First-principles data

Crystal, Symmetry, Case, Method, Remark, Result
cubic Ni2AuSn, "Pm-3m, No. 221", -, MACE-MPA-0 (machine-learned potential), -, shear modulus (Hill average) 30.57 GPa; Young's modulus (Hill average) 85.64 GPa; highest zone-centre vibration of the computed cell 192.6 cm⁻¹; energy relative to the Fm-3m order 52.91 meV/atom
GeTiO3, Pm-3m, -, DFT (PBE), -, electron effective mass 0.29 electron masses
tetragonal ZnSnO2, "P4mm, No. 99", -, PBE+D3(BJ), doubtful, hole mass (harmonic mean over directions) 1.178 m_e
hexagonal ScInO3, "P63/mmc, No. 194", at 6 GPa, optB88-vdW, -, calculated band gap 2.28 eV
rhombohedral BaHgF4, "R-3m, No. 166", -, PBE0@PBE, -, calculated band gap 5.08 eV
trigonal ordered MoS0.25Se1.75, "P3m1, No. 156", biaxially strained by -3.6% in the (0001) plane, PBE+D3(BJ), -, lattice constant a 3.144 Å; lattice constant c 25.67 Å; density 7.320 g/cm³; mean distance to the nearest neighbour 2.486 Å; shortest distance from Se to its first shell of neighbours 2.505 Å; longest distance from Se to its first shell of neighbours 2.513 Å
CdGeI4, Pm, -2.25% uniaxial strain along [010], HSE06@PBE, -, calculated smallest direct gap 2.933 eV
orthorhombic Nd2Zn3Tl3, "Pmmm, No. 47", biaxially strained by -0.8% in the (010) plane, DFT (PBE), -, lattice constant a 4.481 Å; lattice constant b 4.754 Å; lattice constant c 9.314 Å; density 9.187 g/cm³; mean distance to the nearest neighbour 3.201 Å; shortest distance from Zn to its first shell of neighbours 3.177 Å
cubic CaCo2S4, "Fd-3m, No. 227", -, WC, -, volume 17.9 Å³ per atom
rhombohedral Ge3C, "R3m, No. 160", -, DFT (PBEsol), -, volume 17.5 Å³ per atom
trigonal Pb3Si5, "P3m1, No. 156", -, PET-MAD-S 1.6 (machine-learned potential), -, lowest optical phonon at the zone centre (negative if imaginary) 23.70 cm⁻¹
A15 Ta3Au, Pm-3n, -, DFT (PBEsol), -, density of states within about 0.2 eV of the Fermi level 1.410 states/eV per atom